First-principles data

Within r²SCAN+rVV10, Al3YTe6 (P2/m, no. 10) is found to have a formation energy per atom of -0.72 eV per atom.
Within r²SCAN+rVV10, Rh2(SO4)3 (R-3) is found to have a modulus of rigidity of 42 GPa and a Young's modulus (Y) of 108 GPa.
Within r2SCAN meta-GGA, AlZr4N2 (Cmcm, no. 63) is found to have a bulk modulus B0 of 168 GPa.
Ga3Hf6Ge5Si2Te2 (I-4m2, no. 119) was studied in r²SCAN+rVV10, where its cell volume per atom equals 18.6 Å^3/atom.
ZnCu4AgO8 (Cm, no. 8) was studied in r2SCAN meta-GGA, where its density equals 6.25 g/cc, its decomposition energy ΔEd (compound minus competing phases) equals 104 meV atom⁻¹, its cohesion energy equals 3.67 eV per atom and its density of states at the Fermi level equals 0.09 per eV per atom.
Within r2SCAN meta-GGA, Zn2PI (I-42d, no. 122) is found to have a formation energy per atom of -0.45 eV per atom.
Cu2Y2Ca (P4/mbm, no. 127) was studied in r2SCAN meta-GGA, where its theoretical band-gap energy equals 0.00 eV.
Within r2SCAN meta-GGA, the (01-15) face of Ba3B2Te6 (R-3c, no. 167) (remark: perhaps lowered by a distortion) is found to have a γ_surf of 0.26 J m-2.
Ag42Rb5 (P4/mmm, no. 123) was studied in r²SCAN+rVV10, where its density equals 7.74 g/cc, its decomposition energy ΔEd (compound minus competing phases) equals 29 meV atom⁻¹, its cohesion energy equals 2.89 eV per atom and its density of states at the Fermi level equals 0.30 per eV per atom.
Within r²SCAN+rVV10, CuAlS2 (P3m1) is found to have a formation energy per atom of -0.84 eV per atom.
Within band alignment in G0W0 (on r²SCAN's bands), the (10-12) face of YLuO3 (P63/mmc, no. 194) (remark: about 1.7 eV less on a face of like energy; a learned potential puts a cut that couldn't be used 0.26 J/m² lower) is found to have a G₀W₀ ionization energy (IE) of the lowest-energy facet of 7.33 eV and a one-shot GW electron affinity at the most stable facet of 2.00 eV.
Within r²SCAN+rVV10, W3C15As2O15 (P-1) is found to have a magnetic moment per atom of 0.00 μB per atom.
Within r²SCAN+U, WNbO5 (C2/m, no. 12) is found to have a density of 6.12 g/cc and a decomposition energy ΔEd (compound minus competing phases) of 23 meV atom⁻¹.
Within r2SCAN meta-GGA, Cr4LiN5 (P-1, no. 2) is found to have a cell volume per atom of 8.6 Å^3/atom.
gamma-brass Zn11Ir2 was studied in r2SCAN meta-GGA, where its density equals 9.99 g/cc, its decomposition energy ΔEd (compound minus competing phases) equals -12 meV atom⁻¹, its cohesion energy equals 2.57 eV per atom and its density of states at the Fermi level equals 0.29 per eV per atom.
Within r²SCAN+rVV10, the (001) face of GeAsSe (Pnna, no. 52) is found to have a semilocal electron affinity χ = E_vac − EC of 4.12 eV and a depth of the valence band maximum below the vacuum level in semilocal DFT of 5.67 eV.
Within r2SCAN meta-GGA, PaInO4 (I41/a, no. 88) is found to have a density of 8.84 g/cc, a decomposition energy ΔEd (compound minus competing phases) of 12 meV atom⁻¹ and a cohesion energy of 6.36 eV per atom.
Within RPBE, the (100) face of GaPt6U (P4/mmm, no. 123) is found to have a RPBE-calculated hydrogen adsorption energy ΔE_H* of -0.30 eV, a RPBE-calculated sulfur adsorption energy ΔE_S* of -0.91 eV and a RPBE adsorption energy of H relative to that of S of 0.60 eV.
Within r2SCAN meta-GGA, Ga6PtK (P4/nbm, no. 125) is found to have a cell volume per atom of 21.8 Å^3/atom.
Ca8Ni15SiO40 (Cm, no. 8) was studied in r²SCAN+U, where its bulk modulus B0 equals 87 GPa.
Within r²SCAN+rVV10, the (011) face of La3NTe3 (Pnma, no. 62) is found to have a γ_surf of 0.67 J m-2.
Al2InBO6 (Pnma, no. 62) was studied in r2SCAN meta-GGA, where its density equals 4.91 g/cc, its decomposition energy ΔEd (compound minus competing phases) equals 56 meV atom⁻¹ and its cohesion energy equals 6.02 eV per atom.
Within r2SCAN meta-GGA, Zr2Hf6N (Fm-3m, no. 225) is found to have a magnetic moment per atom of 0.00 μB per atom.
Within r2SCAN meta-GGA, Al15Ni8SiO32 (Cmm2, no. 35) is found to have a bulk modulus B0 of 226 GPa.